DFT (r2SCAN) run on cubic Pd₃AuB [Pm-3m] finished: heat of formation = -0.14 eV atom⁻¹
r²SCAN+U run on BiFeO2(O2) [P2/c] finished: density = 6.44 g/cm3
DFT (r2SCAN) run on hexagonal Li₅Mn₃N₃ [P-62m] finished: calculated bandgap = 0.00 eV
r²SCAN+rVV10 run on PbSn9O20 [P2/m] finished: heat of formation = -1.85 eV atom⁻¹